crystal & symmetry & method & remark & result \\
\hline
antimony(III) phosphate (SbPO$_4$) & P2$_1$/m & r2SCAN+rVV10 & has imaginary modes & wavenumber of the most imaginary phonon mode -43 cm^-1; maximum phonon frequency 1193 cm^-1; zone-center wavenumber ν$_{LO}$ of the highest longitudinal mode 1193 cm^-1 \\
BiInWO6 & P-31c & r2SCAN & has imaginary modes & wavenumber of the most imaginary phonon mode -83 cm^-1; maximum phonon frequency 782 cm^-1 \\
La3TiO6 & Cmc21 & r2SCAN+U & has imaginary modes & wavenumber of the most imaginary phonon mode -81 cm^-1; maximum phonon frequency 631 cm^-1; zone-center wavenumber ν$_{LO}$ of the highest longitudinal mode 631 cm^-1 \\
4Hb-tantalum diselenide & - & r2SCAN+rVV10 & has imaginary modes & wavenumber of the most imaginary phonon mode -71 cm^-1; maximum phonon frequency 273 cm^-1 \\
Dion–Jacobson layered perovskite rubidium calcium tantalate & - & r2SCAN & has imaginary modes & wavenumber of the most imaginary phonon mode -224 cm^-1; maximum phonon frequency 1013 cm^-1 \\
AgF$_{11}$Rh$_2$ & I4/mcm & r2SCAN & has imaginary modes & wavenumber of the most imaginary phonon mode -107 cm^-1 \\
KCuAlF6 & Pnma & r2SCAN & has imaginary modes & wavenumber of the most imaginary phonon mode -25 cm^-1; maximum phonon frequency 708 cm^-1; zone-center wavenumber ν$_{LO}$ of the highest longitudinal mode 708 cm^-1 \\
Ag4IBr2Cl & I-42m & r2SCAN+rVV10 & has imaginary modes & wavenumber of the most imaginary phonon mode -13 cm^-1; maximum phonon frequency 202 cm^-1; zone-center wavenumber ν$_{LO}$ of the highest longitudinal mode 202 cm^-1 \\